Simulation summary

r²SCAN run on Na2AcNpO6 (space group P21/c) finished: volume per atom = 15.1 Å^3/atom
r²SCAN run on K3CaMg2F9 (space group P-3m1) finished: volume per atom = 14.0 Å^3/atom
r²SCAN run on Sc2ZrZn3 (space group P4/mmm) finished: volume per atom = 18.4 Å^3/atom
r²SCAN run on Sc2ZnGa (space group P4/mmm) finished: volume per atom = 18.5 Å^3/atom
r²SCAN+rVV10 run on Ba6As3N (space group R-3) finished: volume per atom = 38.0 Å^3/atom
r²SCAN+rVV10 run on Tl2PuI2Br4 (space group Immm) finished: volume per atom = 37.4 Å^3/atom
r²SCAN+rVV10 run on Rb2Cd2PdBr8 (space group C2/m) finished: volume per atom = 30.1 Å^3/atom
r²SCAN run on ZrZn2Ge (space group P4/mmm) finished: volume per atom = 16.4 Å^3/atom